With DFT-PBEsol, we obtain for wurtzite aluminum nitride (+2.4% uniaxial strain along [11-20]) a lowest optical phonon frequency at Γ (imaginary shown as negative) of 235.1 cm⁻¹ and a relative permittivity εr (electronic contribution, averaged over directions) of 4.590. As measured, unstrained AlN (P63mc) has an electronic permittivity of 4.6.
With PET-OMat-S (machine-learned potential), we obtain for a sheet of ZnH2O2 a lowest optical phonon frequency at Γ (imaginary shown as negative) of 202.5 cm⁻¹.
Calculations on SnGe4Si (space group P3m1) with DFT-PBE yield a lowest optical phonon frequency at Γ (imaginary shown as negative) of 47.12 cm⁻¹.
Calculations on Ge3STe2 (space group I4/mmm) with DFT (LDA) yield a lowest optical phonon frequency at Γ (imaginary shown as negative) of -132.9 cm⁻¹.
Calculations on BaFBr (space group F-43m) (at 4 GPa) with DFT (LDA) yield a lowest optical phonon frequency at Γ (imaginary shown as negative) of 98.95 cm⁻¹.
With LAK, we obtain for rock-salt TiC (space group Fm-3m) (+1.5% biaxial strain in the (001) plane) a lowest optical phonon frequency at Γ (imaginary shown as negative) of 507.3 cm⁻¹.
With DFT-PBE, we obtain for NbCaAsO6 (space group P312) a lowest optical phonon frequency at Γ (imaginary shown as negative) of 37.86 cm⁻¹, a relative permittivity εr (electronic contribution, averaged over directions) of 4.297, a mean long-wavelength refractive index of 2.073 and an optical anisotropy Δn (ne − no) of -0.405.
With PET-MAD-S 1.6 (machine-learned potential), we obtain for NbInCGe (space group R3m) (remark: doubtful: it relaxed to a cell whose proportions differ from the given one's by over 8%) a lowest optical phonon frequency at Γ (imaginary shown as negative) of 36.32 cm⁻¹.
Calculations on Ni3Na2SbO8 (space group R-3m) with CHGNet 0.3.0 (machine-learned potential) yield a lowest optical phonon frequency at Γ (imaginary shown as negative) of -205.4 cm⁻¹.
Calculations on SnTeO4 (space group Pnma) with DFT-PBEsol yield a lowest optical phonon frequency at Γ (imaginary shown as negative) of -44.44 cm⁻¹.
Calculations on ordered CdSe0.5Te0.5 (space group R3m) (+1% biaxial strain in the (0001) plane) with DFT-PBE yield a lowest optical phonon frequency at Γ (imaginary shown as negative) of 31.71 cm⁻¹.
With SevenNet-0 (machine-learned potential), we obtain for BAlAsSb (space group Pm) a lowest optical phonon frequency at Γ (imaginary shown as negative) of 54.99 cm⁻¹.